Computed values

InAl₂Se₂S₂ (Cm)
functional: DFT-PBEsol
remark: doubtful: the cell and its end members may not have kept one structure
mixing energy relative to In₃Se₂S₂ and Al₃Se₂S₂ in the C2/m structure: 33.03 meV/atom